- atomic I surface species on the Al-terminated (100) face of RuAl: optB88-vdW//rev-vdW-DF2 (remark: the same calculation in rev-vdW-DF2 missed its lab check on binding energies) harmonic free energy of adsorption at 10 Pa (200 °C) -2.17 eV, harmonic free energy of adsorption at 10 Pa (300 °C) -1.97 eV, harmonic free energy of adsorption at 10 Pa (400 °C) -1.77 eV
- amorphous InZnO_x (In/Zn = 1/1), In atom (bonded to 6 O at 2.13 to 2.50 Å), non-defective cell, melt-quench realization 1: LAK on r2SCAN geometries (remark: such values missed their lab check, which had only other elements; a learned potential made the glass) quadrupole coupling C_Q of ¹¹⁵In -129 MHz
- non-crystalline SiO2 with 4.1 surface OH groups per square nanometer, H2 adsorbed on a full inhibitor layer of methanesulfonic acid (bound by MeSO3H + OH* → CH3SO3* + H2O; 3.4 per nm²), 10 Pa gas pressure, 1.45 nm² cell: transition-state theory on r2SCAN+rVV10 (remark: this method missed its lab check on layers' densities and losses; one patch of a glass that a learned potential made; the slab has a lower form) log10 of the equilibrium fractional coverage by the intact molecule, ignoring reactions (250 °C) -7.6
- Sn-doped polar orthorhombic Hf0.5Zr0.5O2 (Pca2₁) with Sn on 6.25% of cation sites, σ = 0, Hf15Zr15Sn2O64 SQS (one configuration), monodomain, direction 1 = longest axis, direction 3 = +P defined from the fluorite structure: PBEsol (remark: not checked against measurements) piezoelectric constant e33 -1.68 C/m², piezoelectric constant e31 -2.04 C/m², piezoelectric constant e32 -1.71 C/m², piezoelectric constant e15 -0.32 C/m², piezoelectric constant e24 0.63 C/m²
- O3 adsorbed on the Ru(10-15) surface: RPBE//rev-vdW-DF2 (remark: the same calculation in rev-vdW-DF2 missed its lab check on binding energies; some starts fell apart, so it may be short-lived) harmonic free energy of adsorption at 10 Pa (200 °C) -2.17 eV, harmonic free energy of adsorption at 10 Pa (300 °C) -1.93 eV, harmonic free energy of adsorption at 10 Pa (400 °C) -1.70 eV
- Ta(NMe2)5 adsorbed on amorphous HfO2 with 6.7 OH per nm², coverage 0.84 per nm², intact: ωB97M-V//r2SCAN+rVV10 (remark: not checked against measurements; one small patch, and a learned potential made the glass; a bond of the surface opens) adsorption energy (negative if bound) -1.84 eV
- a free-standing (001) film of 6 cation layers cut from polar orthorhombic (Pca21) ZrO2, polar axis c, 1×2 cell, with 1 × (F⁻ added on the positive face and O replaced by F on the negative face) per 53 Å² cell: r2SCAN+rVV10 (remark: not checked against measurements) mean bond length in cation layer 1 (counted from the polarization's positive face) 2.074 Å, mean bond length in cation layer 2 (counted from the polarization's positive face) 2.147 Å, mean bond length in cation layer 3 (counted from the polarization's positive face) 2.136 Å, mean bond length in cation layer 4 (counted from the polarization's positive face) 2.157 Å, mean bond length in cation layer 5 (counted from the polarization's positive face) 2.159 Å, mean bond length in cation layer 6 (counted from the polarization's positive face) 2.066 Å
- ferroelectric LN in R3c, Ge_Nb defect, each chemical potential set to the energy per atom of the pure element: r2SCAN with HSE06 band edges (remark: not checked against measurements) formation energy with Fermi level in mid gap 5.44 eV, most stable charge with Fermi level in mid gap -1 e